Computed values

orthorhombic strontium gallium tin germanide Sr3Ga2SnGe (Imm2) was studied in DFT (PBEsol), where its θ_D^el equals 264.3 K.